{"compound": "tetragonal Al3As2P", "space_group": "No. 119", "method": "MACE-MPA-0 (machine-learned potential)", "lowest Γ-point phonon frequency excluding acoustic modes (imaginary reported as negative) [cm^-1]": 100.6}
{"compound": "tetragonal O6PbSrZr2", "space_group": "No. 123", "method": "DFT (r2SCAN)", "formation energy per atom [eV per atom]": -3.15}
{"compound": "rhombohedral Al2GaInO6", "space_group": "No. 146", "system": "+1.6% [0001] uniaxial strain", "method": "SevenNet-l3i5 (machine-learned potential)", "atomic volume [Å3/atom]": 10.2}
{"compound": "orthorhombic KO6ScSn2", "space_group": "No. 38", "method": "PET-OMat-S+D3(BJ) (machine-learned potential)", "atomic volume [Å3/atom]": 13.5}